At the r²SCAN+rVV10 level, Cl3 Hf1 (space group #193) shows an optical dielectric constant (real part, 633 nm) of 1.6 and an Im(ε) at 633 nm of 0.15.
According to r2SCAN, Ag1 As4 La2 Pd3 (space group #115) has an optical dielectric constant (real part, 633 nm) of 5.3 and an Im(ε) at 633 nm of 15.
At the r2SCAN level, Ni3 Th7 (space group #186) shows an optical dielectric constant (real part, 633 nm) of -19 and an Im(ε) at 633 nm of 28.
According to r2SCAN, Pt3 Rh1 (space group #139) has an optical dielectric constant (real part, 633 nm) of -23 and an Im(ε) at 633 nm of 26.